Calculated properties

crystal, space group, method, remark, formation energy [eV/atom], experiment
LiTaO3, Cmcm, SevenNet-l3i5 (machine-learned potential), -, -2.56, "LiTaO3 (hexagonal, R3c): formation enthalpy -1419.2 kJ/mol (298 K)"
monoclinic CdZrTa2O8, No. 8, SevenNet-0+D3(BJ) (machine-learned potential), -, -2.66, -
hexagonal AgSi3, No. 187, rSCAN, doubtful: it includes the strain energy of another functional's geometry, 0.63, -
tetragonal Cs2PbSnCl6, No. 123, PBEsol, doubtful: it includes the strain energy of another functional's geometry, -1.51, -